Simulation summary

## GaAl4N5 (I-4)
HISS results
incompressibility: 222 GPa

## GaAl₂Bi₃ (Imm2)
PET-OMat-S (machine-learned potential) results
incompressibility: 36 GPa

## ScHfPtZn (P4mm)
PBEsol results
incompressibility: 126 GPa

## Ca3Mg3Ga2 (P-62m)
PBEsol results
incompressibility: 35 GPa

## LiSrAs (P6₃/mmc)
SOGGA11 results
incompressibility: 42 GPa

## PbHg₃Te₄ (P-43m)
SG4 results
incompressibility: 36 GPa

## TaIr (Cmcm)
PET-OMat-S (machine-learned potential) results
incompressibility: 256 GPa

## AgNiGaAl (P4mm)
PBEsol results
incompressibility: 125 GPa

## BaCuSn (P63/mmc)
MACE-MPA-0 (machine-learned potential) results
incompressibility: 35 GPa

## Hf₂PtSi₂ (Immm)
PBEsol results
incompressibility: 186 GPa

## Co₄Si (I4/m)
MACE-MPA-0 (machine-learned potential) results
incompressibility: 214 GPa

## FrLiCdTeSe (C222₁)
PBEsol results
incompressibility: 22 GPa